Task: estimate the r2SCAN meta-GGA result for monoclinic Fe₄NiIr₅ [C2/m, No. 12].
Answer: largest sphere-integrated spin magnetic moment 3.15 Bohr magnetons

Task: estimate the r2SCAN meta-GGA result for tetragonal Co₄Ir₃ [I4/mmm, No. 139].
Answer: largest sphere-integrated spin magnetic moment 2.13 Bohr magnetons

Q: What does r²SCAN+U give for monoclinic Na₂TlMnO₄ [P2/m, No. 10]?
A: The largest sphere-integrated spin magnetic moment is 3.39 Bohr magnetons.

Task: estimate the r²SCAN+U result for monoclinic CdNiPuO₆ [C2/c, No. 15].
Answer: largest sphere-integrated spin magnetic moment 1.26 Bohr magnetons